α-cristobalite SiO$_2$(101) with an F coverage of 4.9 nm⁻², ligand transfer F* + SnCl4 → Cl* + SnFCl3, which hands Cl to a top Si atom (originally bonded to 3 O and 1 F), periodic surface cell, 1.63 nm² in area by transition-state theory on r2SCAN+rVV10 (remark: this method missed its lab check on barriers) -> log10 of the pseudo-first-order rate constant in s⁻¹ per free site, from the gas at 1 Torr and 150 °C -13.6, log10 of the pseudo-first-order rate constant in s⁻¹ per free site, from the gas at 1 Torr and 250 °C -11.0, log10 of the pseudo-first-order rate constant in s⁻¹ per free site, from the gas at 1 Torr and 350 °C -9.1, log10 of the kinetic constant in s⁻¹ for the adsorbed molecule passing over the barrier at 150 °C -6.2, log10 of the kinetic constant in s⁻¹ for the adsorbed molecule passing over the barrier at 250 °C -2.8, log10 of the kinetic constant in s⁻¹ for the adsorbed molecule passing over the barrier at 350 °C -0.6